Computed values

Pb3SnS4 (Pmn21) by HSE -> formation enthalpy -0.50 eV per atom
CuNiCo2 (P4mm) by DFT-LDA -> formation enthalpy 0.05 eV per atom